Computed values

Al on W's site beside a vacancy of S in free-standing monolayer 2H-WS2 by rev-vdW-DF2 (remark: such values missed their lab check) => (1+/0) level relative to the valence band maximum 0.02 eV, (1+/0) level's depth below the conduction band minimum 1.85 eV, vacuum-referenced (+1/0) charge transition level -5.91 eV, (0/1-) level relative to the valence band maximum 0.96 eV, (0/1-) level's depth below the conduction band minimum 0.91 eV, vacuum-referenced (0/-1) charge transition level -4.97 eV
diamond-cubic Ge in Fd-3m, As on Ge's site next to P on Ge's site, net spin 0 μB at charge +2 and 1 μB at charge +1 by HISS (remark: the pair isn't bound at some charges; this method missed its lab check) => (2+/1+) level relative to the valence band maximum 0.37 eV, (2+/1+) level's depth below the conduction band minimum 0.69 eV
α-quartz GeO2 in P3121, Al on Ge's site next to interstitial H, in its lowest form at each charge by HSEsol (remark: not checked against measurements) => (1+/0) level relative to the valence band maximum 0.59 eV, d(E_T − E_V)/dp, +1/0 level 27 meV/GPa, pressure coefficient of the energy separation from the (+1/0) level up to the CBM 17 meV/GPa
ordered GeSe0.75S0.25 in P-1, Nb_Ge center, ordered alloy, 2i site coordinated by 1 S and 2 Se, mean distance 2.53 Å by DFT-HSE06 (remark: less sure for a partly filled d or f shell; a charge may not be stable) => (2+/1+) level relative to the valence band maximum 0.05 eV, (2+/1+) level's depth below the conduction band minimum 1.42 eV
CuAu-ordered Ga0.5Al0.5As, Co_i center, ordered phase of the alloy by r²SCAN with HSE06 band edges (remark: a lower state may be missing; less sure for a partly filled d or f shell; a charge may not be stable) => (1+/0) level relative to the valence band maximum 1.64 eV, (1+/0) level's depth below the conduction band minimum 0.21 eV, (0/1-) level relative to the valence band maximum 1.74 eV, (0/1-) level's depth below the conduction band minimum 0.11 eV
bromellite (beryllium monoxide), Li_Be center, net magnetization 1 μB (q = 0), 0 μB (q = -1) by HISS (remark: this method missed its lab check) => (0/1-) level relative to the valence band maximum 1.40 eV, (0/1-) level's depth below the conduction band minimum 9.44 eV
hafnon (hafnium(IV) silicate), Y_Hf-V_O associate, global-minimum configuration found for each charge state by DFT-HSE06 (remark: the pair may not be bound; not checked against measurements) => (1-/2-) level relative to the valence band maximum 6.94 eV, d(E_T − E_V)/dp, -1/-2 level 14 meV/GPa, pressure coefficient of the energy separation from the (-1/-2) level up to the CBM 10 meV/GPa
YAG (yttrium aluminium garnet) in Ia-3d, Ni_i center by r²SCAN with HSE06 band edges (remark: a lower state may be missing; less sure for a partly filled d or f shell; an unsure finite-size correction; the host's gap may be too narrow) => (3+/2+) level relative to the valence band maximum 0.86 eV, (3+/2+) level's depth below the conduction band minimum 5.40 eV
m-zirconium(IV) oxide, Cd_Zr center, net magnetization 1 μB (q = +1), 0 μB (q = 0) by DFT-r2SCAN (remark: the same atoms are lower as another defect; the host itself traps this carrier about as well; this method missed its lab check) => (1+/0) level relative to the valence band maximum 0.08 eV, (1+/0) level's depth below the conduction band minimum 4.07 eV
zircon (ZrSiO4), N_O center, net magnetization 0 μB (q = +1), 1 μB (q = 0) by DD-r²SCAN (remark: one charge is never the lowest (negative U); the same atoms are lower as another defect) => (1+/0) level relative to the valence band maximum 1.83 eV, (1+/0) level's depth below the conduction band minimum 5.85 eV
wurtzite aluminium nitride in P63mc, Li_Al center, net magnetization 2 μB (q = 0), 1 μB (q = -1) by DFT-HSE06 => (0/1-) level relative to the valence band maximum 1.09 eV, (0/1-) level's depth below the conduction band minimum 4.50 eV
InAl3P4 in P-43m, Li on Al's site, an ordered alloy by DFT-HSE06 (remark: the host's gap may be too narrow) => (2+/0) level relative to the valence band maximum 0.30 eV, (2+/0) level's depth below the conduction band minimum 2.10 eV, (0/1-) level relative to the valence band maximum 0.43 eV, (0/1-) level's depth below the conduction band minimum 1.97 eV, (1-/2-) level relative to the valence band maximum 0.82 eV, (1-/2-) level's depth below the conduction band minimum 1.58 eV
MgZn3Se4 in P-43m, Sb on Se's site, an ordered alloy by G0W0 from r²SCAN + r²SCAN relaxation energies (remark: a charge may not be stable; an unsure finite-size correction; the host's gap may be too narrow; not converged with the cell's size; not checked against measurements) => (4+/3+) level relative to the valence band maximum 0.05 eV
elemental silicon-I, Sb_Si-Si_i associate, magnetic moment 0 μB in charge state +1 and 1 μB in charge state 0, metastable configuration in charge states +1 and 0 by HISS (remark: this method missed its lab check) => (1+/0) level relative to the valence band maximum 1.13 eV, (1+/0) level's depth below the conduction band minimum 0.29 eV
Mg3CdTe4 in P-43m, interstitial Ta, an ordered alloy by DFT-HSE06 (remark: a lower state may be missing; spin-orbit coupling matters here, and is left out; less sure for a partly filled d or f shell; a charge may not be stable; the host's gap may be too narrow; this method missed its lab check) => (3+/2+) level relative to the valence band maximum 0.18 eV, (3+/2+) level's depth below the conduction band minimum 2.57 eV, (1+/0) level relative to the valence band maximum 2.53 eV, (1+/0) level's depth below the conduction band minimum 0.22 eV, (0/1-) level relative to the valence band maximum 2.54 eV, (0/1-) level's depth below the conduction band minimum 0.21 eV
alpha-quartz silicon(IV) oxide, Mg_Si-Na_i associate, global-minimum configuration found for each charge state by DFT-HSE06 (remark: not checked against measurements) => (0/1-) level relative to the valence band maximum 2.22 eV